DFT results

| crystal | symmetry | method | remark | energy of mixing from CaLu2O4 and CaY2O4 in the Cmcm structure [meV/atom] |
|---|---|---|---|---|
| LuYCaO4 | Cmc2_1 | vdW-DF-C09 | doubtful: it includes the strain energy of another functional's geometry | 1.022 |